Simulation summary

gas-phase reaction AsH2(tBu) + HF → AsH(tBu)F + H2 by CCSD(T)//PBE0-D3(BJ) -> reaction enthalpy change, ΔH_rxn (298 K) 8.5 kJ mol⁻¹
the gas-phase reaction SeH(OEt) → Se + EtOH by ωB97M-V//PBE0-D3(BJ) (remark: not checked against measurements) -> reaction enthalpy change, ΔH_rxn (298 K) 90.3 kJ mol⁻¹, reaction Gibbs free energy at 298 K and 1 bar 55 kJ mol⁻¹, reaction Gibbs free energy at 500 K and 1 bar 31 kJ mol⁻¹, reaction Gibbs free energy at 700 K and 1 bar 7 kJ mol⁻¹